We ran HSE06 on La on Hf's site in monoclinic HfO2 (P21/c) (charge +1, spin 1, about C1 symmetry, nucleus: Hf with 7 O at 2.02 to 2.45 Å, 2.05 Å from the atom with the most spin) (remark: a lower, rearranged state exists; the isotropic part lacks core polarization) and found that its isotropic component of the ¹⁷⁷Hf hyperfine tensor is -11.5 MHz and its ¹⁷⁷Hf dipolar HFC A_dip (A∥ = A_iso + 2A_dip) is -0.50 MHz.